Computed values

gaseous Fe(O2CH)2 (name: bis(formato)iron) was studied in ωB97X-D3(BJ), where its Fe-O distance (center to ligand) equals 2.077 Å, its smallest O-Fe-O angle equals 64 degrees and its largest O-Fe-O angle equals 136 degrees.

gaseous FeO2 (name: iron dioxide) was studied in ωB97X-D3(BJ) (remark: a ground state's spin is unsure), where its Fe-O distance (center to ligand) equals 1.586 Å and its O-Fe-O angle equals 118 degrees.

gaseous FeOBr2 (name: dibromooxoiron) was studied in ωB97X-D3(BJ), where its Fe-O distance equals 1.576 Å, its Fe-Br distance (center to ligand) equals 2.252 Å, its Br-Fe-Br angle equals 141 degrees and its Br-Fe-O angle equals 109 degrees.

Within ωB97X-D3(BJ), gaseous Fe(OH)(Me-amd)⁺ (sextet, cation of: (N,N'-dimethylacetamidinato)(hydroxo)iron) is found to have a Fe-O distance of 1.743 Å, a shortest Fe-N distance (center to ligand) of 1.986 Å, a longest Fe-N distance (center to ligand) of 1.994 Å, a N-Fe-N angle of 67 degrees, a smallest N-Fe-O angle of 138 degrees and a largest N-Fe-O angle of 155 degrees.